Relaxed structures from a DFT study of these cases:
- a regular Si-Si bond with added 2 H near the interface of SiO2 on Si0.75Ge0.25(001) strained to Si
- a regular Si-Si bond near the interface of SiO2 on Si0.75Ge0.25(001) strained to Si

They can include metastable forms and reference structures, such as a clean host or a free molecule. Learned potentials proposed many of the starting structures, and made any amorphous part.

A periodic cell (Ge20H8O69Si113, charge +1, net moment 1 μB), relaxed in HSE06:
210
Lattice="10.8886 0 0 0 10.8886 0 0.5327 0.1803 30.2467" pbc="T T T"
O 2.832 8.213 0.173
O 8.325 2.738 0.27
Si 4.396 4.117 0.638
Si 1.683 7.117 0.614
Si 3.95 9.334 0.64
Si 1.28 1.268 0.691
Si 9.157 9.099 0.749
Si 7.257 1.583 0.764
Si 7.457 7.389 0.772
Si 9.442 3.789 0.877
Si 2.826 5.432 1.852
Si 5.588 8.218 1.944
Si 2.826 0.051 1.964
Si 5.672 2.768 2.045
Si 8.313 5.539 1.978
Si 0.102 8.21 1.968
Si 8.301 10.861 2.076
Si 0.057 2.601 2.174
Si 4.204 1.418 3.314
Si 1.498 4.086 3.299
Si 4.202 6.799 3.252
Si 1.466 9.573 3.331
Si 6.979 4.167 3.381
Si 9.695 6.825 3.367
Si 6.854 9.576 3.387
Si 9.608 1.289 3.507
Si 2.865 8.196 4.631
Si 2.868 2.784 4.686
Si 8.302 2.779 4.748
Ge 0.134 5.426 4.735
Ge 5.523 5.469 4.726
Si 8.294 8.217 4.681
Ge 5.503 0.043 4.765
Ge 0.118 10.838 4.824
Ge 1.503 1.43 6.121
Ge 6.916 1.442 6.143
Si 4.171 4.106 6.126
Si 9.644 4.088 6.145
Ge 1.521 6.862 6.097
Ge 6.931 6.877 6.105
Si 4.142 9.527 6.109
Si 9.594 9.505 6.164
Si 5.529 2.792 7.508
Si 10.994 2.762 7.52
Si 2.851 5.475 7.502
Si 8.285 5.47 7.471
Si 5.532 8.227 7.488
Si 10.987 8.184 7.491
Si 2.829 10.905 7.487
Si 8.277 10.921 7.506
Si 4.162 1.417 8.818
Si 6.921 4.136 8.839
Si 9.621 6.834 8.829
Si 1.458 9.551 8.834
Si 6.899 9.575 8.847
Si 9.612 1.414 8.869
Si 1.486 4.112 8.851
Si 4.186 6.863 8.853
Ge 5.503 0.063 10.211
Si 2.857 2.776 10.208
Si 8.264 2.805 10.218
Ge 5.548 5.484 10.241
Ge 10.969 5.457 10.216
Si 2.833 8.232 10.204
Si 8.276 8.209 10.169
Ge 10.974 10.902 10.233
Ge 1.509 1.413 11.616
Ge 6.849 1.491 11.624
Si 4.178 4.11 11.627
Si 9.605 4.122 11.63
Ge 1.475 6.858 11.605
Ge 6.943 6.891 11.64
Si 9.57 9.533 11.586
Si 4.144 9.593 11.605
Si 10.979 2.762 12.947
Si 8.191 10.91 12.888
Si 2.849 5.467 12.979
Si 8.296 5.493 13.03
Si 10.931 8.192 12.95
Si 5.526 8.292 12.95
Si 2.832 10.914 13.044
Si 5.481 2.829 13.099
Si 9.571 1.35 14.175
Si 1.453 4.114 14.306
Si 4.173 6.933 14.263
Si 1.401 9.512 14.299
Si 6.852 9.649 14.332
Si 6.936 4.171 14.416
Si 9.634 6.878 14.393
Si 4.167 1.384 14.469
Si 10.922 10.917 15.546
Si 8.361 2.727 15.618
Si 8.349 8.418 15.621
Ge 11.037 5.482 15.742
Ge 5.734 5.831 15.676
Si 2.79 8.213 15.655
Si 2.696 2.719 15.761
Ge 5.585 0.103 15.894
H 3.951 3.701 16.097
O 1.056 1.208 16.174
Si 9.977 3.757 16.962
Si 1.754 6.637 17.048
Si 3.967 9.649 17.048
Si 7.31 1.302 17.124
Ge 6.914 7.349 17.129
Si 9.443 9.9 17.064
Si 4.293 4.832 17.175
O 2.273 2.8 17.383
Si 0.745 2.19 17.478
O 8.376 0.145 17.611
O 2.943 5.608 17.57
H 3.008 10.557 17.744
H 9.436 4.189 18.259
O 9.969 9.031 18.347
O 6.891 2.255 18.387
O 5.016 4.102 18.396
O 1.038 7.253 18.364
Si 5.385 8.593 18.532
O 0.345 1.268 18.734
Si 6.352 3.568 19.17
Si 10.619 7.774 19.152
O 7.457 4.757 19.286
O 9.568 6.539 19.301
O 6.011 9.868 19.359
O 4.815 7.545 19.655
H 7.251 7.245 19.756
Si 8.137 6.101 19.947
Si 10.992 1.332 20.347
O 5.874 3.124 20.625
O 11.121 8.293 20.591
O 9.417 1.303 20.743
O 0.766 2.72 20.788
O 4.711 0.754 20.939
Si 5.75 10.408 20.875
O 0.781 10.891 20.984
O 3.32 2.932 21.262
Si 4.774 7.627 21.287
O 7.132 10.973 21.441
Si 4.769 2.289 21.465
O 8.306 5.888 21.541
O 1.755 5.025 21.589
Si 11.002 9.545 21.606
O 3.264 7.266 21.72
O 5.163 9.147 21.709
Si 8.654 0.353 21.83
Si 1.856 3.405 21.763
O 9.424 9.822 21.841
O 5.812 6.59 21.955
Si 2.477 6.119 22.538
Si 7.136 5.979 22.665
O 5.257 2.373 22.999
O 0.806 9.208 23.011
O 1.49 2.886 23.238
O 6.883 4.479 23.18
O 8.706 1.036 23.279
O 3.585 5.286 23.37
O 1.44 6.761 23.584
O 7.574 6.952 23.871
H 1.812 3.328 24.029
Si 6.102 3.33 23.995
Si 0.68 8.067 24.151
O 10.031 7.687 24.404
Si 8.109 1.149 24.772
O 7.111 2.413 24.843
Si 3.873 5.07 24.936
O 5.116 4.062 25.034
Si 8.649 7.202 25.057
O 7.309 10.672 25.141
O 2.556 4.321 25.516
O 1.328 8.591 25.515
O 4.153 6.497 25.611
O 9.35 1.426 25.761
O 8.849 5.782 25.813
O 5.553 8.748 25.971
H 2.811 10.577 26.029
O 8.108 8.345 26.075
Si 6.975 9.502 26.214
O 0.755 2.674 26.427
Si 2.154 9.415 26.638
Si 4.604 7.63 26.676
Si 10.161 2.21 26.909
Si 2.009 3.59 26.852
O 3.288 8.394 27.227
O 9.369 3.578 27.29
Si 9.018 5.164 27.295
O 3.178 2.68 27.478
O 5.365 4.172 27.694
O 6.936 10.215 27.668
O 5.423 6.845 27.838
O 1.131 9.937 27.781
O 1.643 4.753 27.893
O 5.366 1.469 27.999
O 10.215 6.014 27.997
O 10.36 1.145 28.114
O 7.645 5.389 28.099
Si 4.586 2.859 28.242
Si 6.067 5.462 28.385
Si 6.16 0.262 28.734
Si 0.614 5.534 28.849
Si 11.047 10.73 28.801
O 9.942 9.709 29.411
O 1.421 6.752 29.528
H 7.709 7.342 29.585
O 5.121 10.221 29.555
O 7.23 0.969 29.705
O 4.365 3.174 29.82
H 2.33 2.377 29.932
O 10.955 4.489 29.935
O 5.806 5.366 29.985
O 0.968 0.312 30.114

A periodic cell (Ge20H8O69Si113), relaxed in HSE06:
210
Lattice="10.8886 0 0 0 10.8886 0 0.5327 0.1803 30.2467" pbc="T T T"
O 2.839 8.217 0.156
O 8.338 2.74 0.277
Si 1.678 7.133 0.608
Si 3.956 9.34 0.629
Si 1.304 1.288 0.717
Si 4.435 4.152 0.684
Si 7.269 1.594 0.787
Si 7.491 7.396 0.784
Si 9.176 9.124 0.77
Si 9.451 3.802 0.87
Si 2.839 5.452 1.859
Si 5.608 8.226 1.933
Si 2.849 0.051 1.974
Si 8.346 5.545 1.995
Si 0.13 8.229 1.982
Si 5.713 2.794 2.08
Si 8.324 10.876 2.099
Si 0.078 2.625 2.177
Si 4.243 1.416 3.317
Si 1.536 4.088 3.306
Si 4.24 6.804 3.258
Si 7.036 4.17 3.416
Si 9.741 6.822 3.373
Si 1.509 9.57 3.352
Si 6.884 9.568 3.39
Si 9.651 1.296 3.52
Si 2.913 2.778 4.687
Ge 0.183 5.425 4.746
Ge 5.571 5.475 4.742
Si 2.914 8.193 4.651
Si 8.335 8.207 4.679
Ge 5.545 0.038 4.769
Si 8.356 2.774 4.778
Ge 0.164 10.84 4.838
Ge 1.571 1.417 6.131
Si 4.23 4.087 6.128
Ge 1.582 6.841 6.111
Ge 7.001 6.866 6.125
Si 4.205 9.518 6.125
Ge 6.971 1.417 6.154
Si 9.715 4.075 6.163
Si 9.643 9.482 6.161
Si 0.183 2.746 7.533
Si 5.588 2.771 7.514
Si 2.92 5.45 7.509
Si 8.364 5.453 7.492
Si 0.15 8.16 7.492
Si 5.603 8.219 7.501
Si 2.901 10.896 7.503
Si 8.333 10.887 7.51
Si 4.24 1.398 8.849
Si 6.999 4.102 8.835
Si 4.27 6.834 8.848
Si 1.521 9.523 8.816
Si 9.688 1.371 8.851
Si 1.576 4.079 8.871
Si 9.712 6.801 8.865
Si 6.971 9.551 8.88
Si 8.351 2.756 10.194
Ge 5.635 5.449 10.233
Si 2.903 8.204 10.17
Si 8.347 8.166 10.196
Ge 11.048 10.866 10.22
Si 2.943 2.753 10.251
Ge 0.199 5.422 10.252
Ge 5.585 10.938 10.253
Ge 1.578 1.356 11.62
Si 9.71 4.035 11.605
Ge 1.637 6.816 11.628
Si 9.675 9.483 11.584
Si 4.185 9.552 11.586
Ge 6.966 1.478 11.654
Si 4.296 4.092 11.655
Ge 7.025 6.822 11.664
Si 11.055 8.133 12.929
Si 5.549 8.229 12.91
Si 8.317 10.873 12.887
Si 11.076 2.705 12.968
Si 8.414 5.382 13.002
Si 5.616 2.835 13.136
Si 3.038 5.472 13.05
Si 2.89 10.86 13.051
Si 9.682 1.285 14.224
Si 6.922 9.564 14.214
Si 1.598 4.072 14.261
Si 9.763 6.774 14.314
Si 1.485 9.429 14.327
Si 4.23 1.377 14.402
Si 4.383 6.905 14.44
Si 7.076 4.177 14.519
Si 8.075 7.945 15.432
Si 10.796 10.609 15.571
Si 8.427 2.623 15.674
Si 3.054 2.935 15.705
Ge 11.162 5.389 15.708
Ge 6.364 6.217 15.734
Si 2.863 8.149 15.745
Ge 5.624 10.896 15.745
H 4.134 3.915 15.961
O 0.792 0.579 16.647
Si 10.142 3.607 16.898
Si 9.16 9.459 16.903
Si 7.297 1.09 17.049
Si 4.013 9.706 17.042
Si 1.827 6.526 17.118
O 2.362 2.53 17.159
Si 0.845 1.981 17.442
O 8.263 10.718 17.475
H 3.087 10.725 17.596
O 3.032 5.57 17.683
Ge 6.181 6.698 18.147
H 9.694 4.047 18.229
O 9.838 8.785 18.223
O 5.099 3.856 18.296
O 6.815 1.86 18.406
O 0.966 7.081 18.386
Si 4.339 5.289 18.636
Si 5.134 8.7 18.791
O 0.51 1.576 18.965
Si 6.342 3.218 19.131
O 9.407 6.338 19.114
Si 10.478 7.565 19.069
O 7.606 4.24 19.307
Si 7.915 5.833 19.544
O 5.91 9.865 19.647
O 4.201 7.951 19.93
H 3.842 5.211 20.02
Si 10.931 1.292 20.469
O 10.875 8.116 20.533
O 5.783 2.911 20.604
O 9.316 1.195 20.727
O 0.632 10.727 20.918
O 7.865 6.165 21.137
O 4.523 0.701 21.198
Si 5.618 10.411 21.15
O 0.58 2.549 21.299
O 3.196 2.936 21.292
Si 4.636 2.276 21.538
Si 4.432 7.772 21.527
Si 10.834 9.386 21.528
O 7.003 11.016 21.688
O 1.586 4.939 21.844
O 9.27 9.709 21.817
Si 8.586 0.284 21.865
Si 1.79 3.318 22.012
O 5.497 6.647 21.986
O 2.972 7.335 22.04
O 5.021 9.194 22.051
Si 6.938 6.083 22.458
Si 2.298 6.062 22.765
O 6.854 4.539 22.928
O 0.696 9.033 22.907
O 5.132 2.514 23.058
O 8.823 0.94 23.317
O 1.715 2.797 23.529
O 3.507 5.263 23.48
O 7.514 6.958 23.695
Si 6.147 3.452 23.892
O 1.27 6.642 23.86
H 2.149 3.269 24.243
Si 0.553 8.056 24.182
O 9.89 7.762 24.424
Si 8.126 1.194 24.743
O 7.206 2.517 24.659
O 5.325 4.271 25.018
Si 3.955 5.107 25.011
Si 8.491 7.221 24.963
O 7.227 10.786 25.16
O 1.205 8.727 25.482
O 4.135 6.571 25.635
O 2.748 4.243 25.656
O 9.325 1.471 25.786
O 8.712 5.826 25.766
O 7.908 8.355 25.968
O 5.411 8.891 26.031
H 2.79 10.616 26.026
Si 6.876 9.584 26.194
O 0.74 2.734 26.484
Si 2.073 9.482 26.617
Si 4.521 7.712 26.713
Si 10.13 2.272 26.925
Si 2.018 3.6 26.942
Si 8.945 5.221 27.249
O 3.156 8.414 27.226
O 9.315 3.64 27.256
O 3.105 2.655 27.663
O 5.243 4.239 27.719
O 6.936 10.256 27.671
O 1.071 10.031 27.762
O 1.625 4.833 27.887
O 10.163 6.056 27.948
O 5.353 6.921 27.87
O 5.386 1.524 28.009
O 7.569 5.431 28.062
O 10.307 1.224 28.151
Si 4.566 2.881 28.31
Si 5.999 5.522 28.387
Si 6.159 0.295 28.743
Si 0.559 5.588 28.825
Si 11.014 10.805 28.815
O 9.936 9.762 29.435
O 1.358 6.794 29.541
O 5.106 10.246 29.541
H 7.768 7.333 29.594
O 7.223 0.977 29.736
O 4.437 3.164 29.897
O 10.906 4.516 29.889
H 2.386 2.409 29.991
O 5.796 5.41 29.994
O 0.972 0.373 30.107

A periodic cell (Ge20H8O69Si113), relaxed in HSE06:
210
Lattice="10.8886 0 0 0 10.8886 0 0.5327 0.1803 30.2467" pbc="T T T"
O 2.827 8.187 0.175
O 8.327 2.707 0.276
Si 1.67 7.095 0.616
Si 3.948 9.31 0.642
Si 1.29 1.265 0.726
Si 4.416 4.127 0.65
Si 7.252 1.561 0.779
Si 7.467 7.372 0.787
Si 9.155 9.104 0.762
Si 9.444 3.773 0.857
Si 2.825 5.416 1.865
Si 2.826 0.018 1.984
Si 8.323 5.513 1.991
Si 0.102 8.192 1.978
Si 5.588 8.193 1.955
Si 5.68 2.761 2.062
Si 8.293 10.843 2.107
Si 0.053 2.596 2.186
Si 4.213 1.389 3.327
Si 1.508 4.059 3.32
Si 4.211 6.769 3.275
Si 6.998 4.136 3.41
Si 9.705 6.795 3.384
Si 1.474 9.534 3.358
Si 6.856 9.539 3.414
Si 9.616 1.268 3.527
Si 2.874 2.742 4.708
Si 2.872 8.155 4.666
Si 8.297 8.172 4.71
Si 8.31 2.739 4.787
Ge 0.142 5.392 4.762
Ge 5.53 5.429 4.755
Ge 0.122 10.803 4.847
Ge 5.505 10.895 4.79
Ge 1.534 6.81 6.136
Ge 6.946 6.824 6.147
Si 4.154 9.483 6.146
Ge 1.52 1.38 6.151
Ge 6.927 1.389 6.179
Si 9.661 4.042 6.182
Si 4.182 4.052 6.159
Si 9.605 9.455 6.192
Si 5.535 2.73 7.548
Si 2.858 5.412 7.543
Si 8.299 5.409 7.52
Si 10.994 8.127 7.529
Si 5.54 8.173 7.529
Si 2.841 10.852 7.53
Si 8.285 10.857 7.546
Si 11.01 2.704 7.557
Si 9.63 1.343 8.905
Si 4.179 1.351 8.876
Si 1.501 4.04 8.904
Si 6.935 4.061 8.884
Si 4.198 6.797 8.895
Si 9.641 6.767 8.883
Si 1.47 9.489 8.872
Si 6.913 9.507 8.901
Si 8.284 8.129 10.229
Si 2.838 8.162 10.244
Si 2.873 2.705 10.274
Si 8.278 2.716 10.263
Ge 5.561 5.41 10.283
Ge 10.982 5.376 10.279
Ge 10.982 10.826 10.28
Ge 5.518 10.877 10.278
Si 9.589 9.445 11.645
Ge 1.521 1.322 11.671
Ge 6.89 1.397 11.698
Si 4.211 4.038 11.689
Si 9.603 4.03 11.686
Ge 1.505 6.775 11.661
Ge 6.957 6.796 11.705
Si 4.157 9.498 11.66
Si 10.985 2.673 12.996
Si 2.896 5.41 13.046
Si 10.926 8.075 13.007
Si 5.531 8.185 13.016
Si 8.215 10.794 12.98
Si 8.283 5.376 13.112
Si 2.843 10.81 13.097
Si 5.526 2.749 13.158
Si 9.597 1.255 14.249
Si 1.478 4.037 14.307
Si 1.421 9.373 14.337
Si 4.245 6.831 14.402
Si 6.864 9.504 14.417
Si 4.176 1.314 14.475
Si 9.616 6.762 14.466
Si 6.928 4.1 14.563
Si 10.923 10.745 15.579
Si 8.372 2.615 15.708
Si 2.97 2.895 15.71
Si 2.806 8.1 15.743
H 4.048 3.905 15.841
Ge 11.063 5.38 15.767
Si 8.277 8.205 15.762
Ge 5.729 5.736 15.928
Ge 5.579 10.901 15.904
O 1.091 0.873 16.305
Si 10.089 3.592 16.958
Si 9.45 9.71 17.041
Si 1.78 6.484 17.122
Si 3.954 9.607 17.098
Si 7.335 1.111 17.168
O 2.398 2.679 17.26
Si 0.896 2.05 17.401
Ge 6.95 7.255 17.508
O 8.396 10.835 17.608
O 2.88 5.395 17.655
Si 4.476 5.06 17.771
H 3.002 10.537 17.762
O 5.04 3.571 18.162
H 9.666 3.975 18.317
O 1.084 7.136 18.438
O 10.02 8.914 18.351
O 6.969 1.906 18.544
Si 5.364 8.674 18.657
O 0.47 1.333 18.786
H 4.939 5.851 18.919
O 7.492 4.482 19.039
Si 6.363 3.303 19.074
O 9.572 6.399 19.199
Si 10.623 7.642 19.153
Si 7.982 6.018 19.348
O 5.962 9.972 19.477
O 4.736 7.744 19.854
Si 11.001 1.321 20.358
O 5.873 3.166 20.592
O 11.037 8.176 20.623
O 9.408 1.282 20.716
O 0.722 2.685 20.939
O 7.718 6.28 20.94
O 0.73 10.822 20.944
O 4.641 0.876 21.015
Si 5.676 10.53 20.974
O 3.296 3.096 21.221
O 7.074 0.182 21.545
Si 4.731 2.428 21.457
Si 4.613 7.821 21.463
Si 10.929 9.488 21.561
O 1.642 5.076 21.657
Si 8.639 0.352 21.811
Si 1.83 3.454 21.811
O 3.098 7.394 21.828
O 9.348 9.787 21.778
O 5.024 9.339 21.868
O 5.583 6.804 22.246
Si 7.05 6.156 22.412
Si 2.375 6.171 22.599
O 6.973 4.613 22.901
O 5.212 2.593 22.991
O 0.744 9.206 22.975
O 8.792 0.99 23.281
O 1.594 2.918 23.309
O 3.506 5.322 23.384
O 7.829 6.99 23.563
O 1.363 6.771 23.696
Si 6.208 3.538 23.846
H 2.02 3.336 24.061
Si 0.689 8.152 24.189
O 10.07 7.822 24.587
Si 8.11 1.231 24.717
O 7.22 2.579 24.653
O 5.339 4.367 24.931
Si 3.935 5.149 24.92
Si 8.625 7.258 24.947
O 7.203 10.827 25.139
O 1.443 8.77 25.454
O 2.745 4.245 25.559
O 4.068 6.593 25.607
O 9.324 1.468 25.755
O 8.75 5.855 25.76
O 7.939 8.39 25.887
O 5.436 8.861 25.974
Si 6.883 9.59 26.147
H 2.892 10.694 26.205
O 0.763 2.708 26.402
Si 4.549 7.695 26.687
Si 2.176 9.509 26.686
Si 10.158 2.259 26.879
Si 2.033 3.592 26.856
O 9.364 3.638 27.218
Si 8.977 5.216 27.231
O 3.245 8.433 27.301
O 3.124 2.653 27.581
O 6.921 10.225 27.644
O 5.296 4.182 27.677
O 1.617 4.797 27.834
O 5.402 6.869 27.801
O 1.075 9.975 27.779
O 5.363 1.474 28.007
O 10.182 6.048 27.952
O 10.344 1.205 28.103
O 7.603 5.391 28.054
Si 4.568 2.853 28.269
Si 6.027 5.475 28.351
Si 6.154 0.254 28.734
Si 0.576 5.544 28.81
Si 11.014 10.786 28.804
O 9.917 9.764 29.432
O 1.388 6.735 29.536
H 7.725 7.313 29.599
O 5.118 10.203 29.554
O 7.223 0.947 29.717
O 4.404 3.159 29.85
O 10.91 4.474 29.874
H 2.383 2.391 30.008
O 5.784 5.379 29.956
O 0.961 0.361 30.101
